When C$_{26}$H$_{18}$Se$_{2}$ [P$\bar{1}$] is calculated with DFT-LDA (remark: doubtful), the harmonic average of the effective mass of holes over crystal directions is 4.392 m_0.

We ran AM05 on Zn2HgS2Te [I-4m2] and found that its harmonic average of the effective mass of holes over crystal directions is 0.167 m_0.

When dry ice (CO$_{2}$) (at 4 GPa) is calculated with r²SCAN+D4 (remark: doubtful), the harmonic average of the effective mass of holes over crystal directions is 3.221 m_0.

We ran HSE06 hybrid DFT on MoLi$_{2}$NaF$_{6}$ [R$\bar{3}$] and found that its harmonic average of the effective mass of holes over crystal directions is 8.702 m_0 and its maximum site-projected spin moment is 2.621 μB.

When AlFeNbMg [F$\bar{4}$3m] is calculated with DFT (PBEsol) (remark: doubtful), the harmonic average of the effective mass of holes over crystal directions is 0.899 m_0.

We ran r2SCAN meta-GGA on MgBePbSiAs4 [C2] and found that its harmonic average of the effective mass of holes over crystal directions is 0.377 m_0.

When Nb$_{3}$TeI$_{7}$ [P3m1] is calculated with rev-vdW-DF2 (remark: doubtful), the harmonic average of the effective mass of holes over crystal directions is 2.446 m_0.

When NbKO$_{3}$ [P4mm] (-2% biaxial strain in the (110) plane) is calculated with r2SCAN meta-GGA (remark: doubtful), the harmonic average of the effective mass of holes over crystal directions is 1.458 m_0.

When TlCs$_{2}$Cl$_{5}$ [I4mm] (+0.75% uniaxial strain along [110]) is calculated with HLE16, the harmonic average of the effective mass of holes over crystal directions is 3.563 m_0.

We ran HSE06 hybrid DFT on YBr$_{3}$ [Pmmn] (remark: doubtful) and found that its harmonic average of the effective mass of holes over crystal directions is 2.580 m_0.

When Sr$_{2}$TeSe$_{2}$ [I4/mmm] is calculated with AM05, the harmonic average of the effective mass of holes over crystal directions is 0.533 m_0.

When C2H4N2Se2 [P21/c] is calculated with r²SCAN+D3(BJ) (remark: doubtful), the harmonic average of the effective mass of holes over crystal directions is 1.281 m_0.

When a sheet of SnS2 (-1.2% biaxial strain in its plane) is calculated with GLLB-SC, the harmonic average of the effective mass of holes over crystal directions is 0.486 m_0.

When NO2 [P-1] (at 6 GPa) is calculated with AK13 (remark: doubtful), the harmonic average of the effective mass of holes over crystal directions is 1.743 m_0.

When Al$_{4}$In$_{3}$As$_{6}$Sb [Imm2] is calculated with r2SCAN meta-GGA (remark: doubtful), the harmonic average of the effective mass of holes over crystal directions is 0.438 m_0.

We ran DFT (PBEsol) on Ge3SeTe2 [P-3m1] (remark: doubtful: the gap is so narrow that the bands may be inverted) and found that its harmonic average of the effective mass of holes over crystal directions is 0.021 m_0.